Calculated properties

L21 YCu2In; PBE; density of states N(E) averaged over approximately E_F ± 0.2 eV 0.356 states/eV per atom; average Fermi velocity 6.749 10⁵ m/s; direction-averaged ω_p 4.856 eV; orientationally averaged ρλ figure of merit 14.49 10⁻¹⁶ Ω m²